When BaMg4Pd in Pmma is calculated with r2SCAN meta-GGA, the Ba 5p electron count per atom (filled states) is 6.0, the occupied Ba 5p band center relative to the Fermi level is -14.03 eV, the Pd 4d electron count per atom (filled states) is 9.7 and the occupied Pd 4d band center relative to the Fermi level is -3.26 eV.
When RhIr5Al6 in Cmmm, orthorhombic is calculated with r2SCAN meta-GGA, the ΔHf is -1.1 eV atom⁻¹.
When ZrNi5Si2 in Immm is calculated with r2SCAN meta-GGA, the free-carrier plasma energy without interband screening is 3.07 eV, the lowest unscreened intraband plasma energy over electric-field directions is 2.65 eV, the lowest plasmon energy is 18.45 eV, the −ε1/ε2 at 633 nm is 0.25, the solar absorptance of an opaque sample is 40 % and the T_vis of a 10 nm film is 27 %.
We ran r2SCAN meta-GGA on La2Rh3PtSi4 in P-4m2, tetragonal and found that its La 5d electron count per atom (filled states) is 2.2, its occupied La 5d band center relative to the Fermi level is -2.81 eV, its La 4f electron count per atom (filled states) is 0.2, its occupied La 4f band center relative to the Fermi level is -2.05 eV, its Rh 4d electron count per atom (filled states) is 8.4 and its occupied Rh 4d band center relative to the Fermi level is -3.00 eV.
We ran r2SCAN meta-GGA on RbEu(SO4)2 in C2/c, monoclinic and found that its hole mass parallel to the c-axis is 7.4 mₑ and its effective mass of holes in the b direction is 16 mₑ.
When BaBiPuO6 in P-31c, trigonal is calculated with HSE06 hybrid DFT, the calculated direct band gap is 2.89 eV.
We ran r2SCAN+rVV10 on Tl3NbSe3S in R3m and found that its Nb–S nearest-neighbor distance is 2.26 Å, its Nb–Se nearest-neighbor distance is 2.41 Å and its Tl–S nearest-neighbor distance is 3.09 Å.
We ran r2SCAN with spin–orbit coupling on β-BiF3 and found that its spin splitting of the valence band is 0.00 meV, its valence-band linear Rashba/Dresselhaus spin-splitting coefficient is 0.00 eV Å, its spin-orbit-induced spin splitting in the conduction band is 0.00 meV and its conduction-band spin-splitting constant α is 0.00 eV Å.
We ran r2SCAN meta-GGA on FeCoAl2 in Pmma, orthorhombic and found that its ρλ along the worst axis is 25.2 ×10⁻¹⁶ Ω m².
When AgGa in Pmmn is calculated with r2SCAN meta-GGA, the average QTAIM atomic volume of Ag is 17.8 Å³ and the average QTAIM atomic volume of Ga is 16.1 Å³.
When Sr2NiPd3Sn4 in P-4m2 is calculated with r2SCAN meta-GGA, the average QTAIM atomic volume of Sr is 19.5 Å³, the average QTAIM atomic volume of Ni is 18.2 Å³, the average QTAIM atomic volume of Pd is 24.2 Å³ and the average QTAIM atomic volume of Sn is 24.4 Å³.
We ran r2SCAN meta-GGA on TiCo3B2 in P6/mmm and found that its ε1 at 633 nm is -2.9 and its imaginary part of the dielectric function at 633 nm is 23.
When Nb2IrS6 in C2/m, monoclinic is calculated with r2SCAN+rVV10, the atomic volume is 20 Å^3/atom.
We ran r2SCAN meta-GGA on Sc2RuSnC in P4/mmm, tetragonal and found that its atomic volume is 17 Å^3/atom.
We ran r2SCAN meta-GGA on Th6Cd23 in Fm-3m, cubic and found that its mean atoms-in-molecules (AIM) charge on Th is 1.15 e and its mean atoms-in-molecules (AIM) charge on Cd is -0.30 e.
We ran r2SCAN+rVV10 on Cs2RbTlBr6 in P2_1/c, monoclinic and found that its E_hull is 29 meV per atom, its cohesive energy is 2.84 eV atom⁻¹, its mass per unit volume is 4.33 g/cm3 and its spin-orbit-corrected formation energy per atom is -1.470 eV atom⁻¹.
When Y4Ru2Cu in R-3m is calculated with r2SCAN meta-GGA, the ε2^inter(3 eV) is 11 and the ε2^inter(5 eV) is 8.4.
When Sr2AgGa3Sn4 in P-4m2, tetragonal is calculated with r2SCAN meta-GGA, the ε1 at 633 nm is 3.8 and the imaginary part of the dielectric function at 633 nm is 29.
When FeNiCu2 in Pmm2, orthorhombic is calculated with r2SCAN meta-GGA, the Fe–Ni nearest-neighbor distance is 2.48 Å and the Cu–Cu nearest-neighbor distance is 2.50 Å.
We ran r2SCAN meta-GGA on CaPu2B10O19 in C2, monoclinic and found that its calculated direct band gap is 0.98 eV and its calculated SOC-corrected band gap is 0.82 eV.
When LaPtAgAl2 in P4/nmm, tetragonal is calculated with r2SCAN meta-GGA, the ε2^inter(3 eV) is 6.2 and the ε2^inter(5 eV) is 8.3.
We ran r2SCAN meta-GGA on ScMnGe in P-62m, hexagonal and found that its elastic stiffness C11 is 165 GPa, its elastic stiffness C12 is 41.3 GPa, its elastic stiffness C13 is 63.0 GPa, its elastic stiffness C33 is 169 GPa and its elastic stiffness C44 is 84.1 GPa.
We ran r2SCAN meta-GGA on Ba3Zn2Al4 in P-6m2 and found that its Al–Al nearest-neighbor distance is 2.61 Å, its Zn–Al nearest-neighbor distance is 2.61 Å, its Zn–Zn nearest-neighbor distance is 2.61 Å and its Ba–Zn nearest-neighbor distance is 3.63 Å.
We ran r2SCAN meta-GGA on ScMg4Ag in P4/mmm, tetragonal and found that its average QTAIM atomic volume of Sc is 19.2 Å³, its average QTAIM atomic volume of Mg is 17.8 Å³ and its average QTAIM atomic volume of Ag is 37.1 Å³.